DFT results

Q: What does DFT (PBE) give for trigonal GeSb2O6 (#149)?
A: The density is 5.94 g/cm³, the energy above competing phases is 40 meV/atom and the cohesive energy is 4.46 eV/atom.

Q: What does DFT (r2SCAN) give for trigonal La2O2(CN2) (#164)?
A: The density is 4.99 g/cm³, the energy above competing phases is -67 meV/atom and the cohesive energy is 6.72 eV/atom.